{"compound": "amorphous SiO2 with 4.1 OH/nm²", "system": "band of the bend of OH bonded to Si (mixed with the motion of the slab's own bonds; the lower in wavenumber of 2 such; one mode per cell) at the reacting site before the step O-H* + SiPh(OMe)3 → O-SiPh(OMe)2* + MeOH, 1.5 nm² surface cell", "method": "r2SCAN+rVV10", "remark": "such values missed their lab check in r2SCAN+rVV10; one small patch, and a learned potential made the glass; less sure, as it couples to atoms that were held", "harmonic wavenumber [cm-1]": 830}